transition-state theory on r2SCAN+rVV10 with PBEsol's prefactor gives a single cobalt adatom at an A-type step, with its square microfacet, on Pt(111) (remark: this method missed its lab check on barriers; the slab's magnetism may be an artefact) a Γ_hop per path on the terrace at 25 °C of 3.4e+09 s⁻¹, a Γ_hop per path on the terrace at 100 °C of 1.3e+10 s⁻¹, a Γ_hop per path on the terrace at 250 °C of 6.4e+10 s⁻¹ and a Γ_hop per path on the terrace at 400 °C of 1.5e+11 s⁻¹.
transition-state theory on r2SCAN+rVV10 gives a single In adatom at an A step (with a square microfacet) of Au(111) (remark: this method missed its lab check on barriers; only a scale, as the barrier is under 3 kT) a Γ_hop per path on the terrace at 25 °C of 5.8e+10 s⁻¹, a Γ_hop per path on the terrace at 100 °C of 1e+11 s⁻¹, a Γ_hop per path on the terrace at 250 °C of 2e+11 s⁻¹ and a Γ_hop per path on the terrace at 400 °C of 2.8e+11 s⁻¹.
transition-state theory on r2SCAN+rVV10 with RPBE's prefactor gives a single Ti adatom at an A step (with a square microfacet) of Co(0001) (remark: this method missed its lab check on barriers; only a scale, as the barrier is under 3 kT) a Γ_hop per path on the terrace at 250 °C of 1.6e+11 s⁻¹ and a Γ_hop per path on the terrace at 400 °C of 3e+11 s⁻¹.
transition-state theory on RPBE with r2SCAN+rVV10's prefactor gives a single Al adatom at an A step (with a square microfacet) of Os(0001) (remark: the same calculation in r2SCAN+rVV10 missed its lab check on barriers) a Γ_hop per path on the terrace at 25 °C of 3.9e+09 s⁻¹, a Γ_hop per path on the terrace at 100 °C of 1.6e+10 s⁻¹, a Γ_hop per path on the terrace at 250 °C of 7.7e+10 s⁻¹ and a Γ_hop per path on the terrace at 400 °C of 1.9e+11 s⁻¹.
transition-state theory on RPBE with r2SCAN+rVV10's prefactor gives a single Al adatom at an A step (with a square microfacet), with Mg in every second site of its edge, of Al(111) (remark: the same calculation in r2SCAN+rVV10 missed its lab check on barriers; the adatom is metastable, as it's lower once it enters or rearranges the surface; the added element's arrangement is assumed; only a scale, as the barrier is under 3 kT) a Γ_hop per path on the terrace at 100 °C of 2.2e+11 s⁻¹, a Γ_hop per path on the terrace at 250 °C of 5e+11 s⁻¹ and a Γ_hop per path on the terrace at 400 °C of 7.9e+11 s⁻¹.
transition-state theory on PBEsol predicts that a single Al adatom at a close-packed step of V(110) (remark: the same calculation in r2SCAN+rVV10 missed its lab check on barriers; only a scale, as the barrier is under 3 kT) has a Γ_hop per path on the terrace at 250 °C of 3e+11 s⁻¹ and a Γ_hop per path on the terrace at 400 °C of 4.8e+11 s⁻¹.
transition-state theory on r2SCAN+rVV10 predicts that a single antimony adatom at an A-type step, with its square microfacet, on Re(0001) (remark: this method missed its lab check on barriers) has a Γ_hop per path on the terrace at 25 °C of 5.9e+10 s⁻¹.
transition-state theory on RPBE with PBEsol's prefactor gives one adsorbed Rh atom at an A-type step (square microfacet) of Rh(111) with an alternating Rh–Zn step edge (remark: the same calculation in r2SCAN+rVV10 missed its lab check on barriers; the added element's arrangement is assumed; the prefactor is assumed, and may be tenfold off) a Γ_hop per path on the terrace at 25 °C of 2.7e+10 s⁻¹, a Γ_hop per path on the terrace at 100 °C of 7.7e+10 s⁻¹ and a Γ_hop per path on the terrace at 250 °C of 2.6e+11 s⁻¹.